clean GaAs (110) facet, reaction InCl(g) → InCl* (adsorption of a growth species), 1.35 nm² surface cell; r2SCAN+rVV10 (remark: not checked against measurements); adsorption energy (negative if bound): -1.61 eV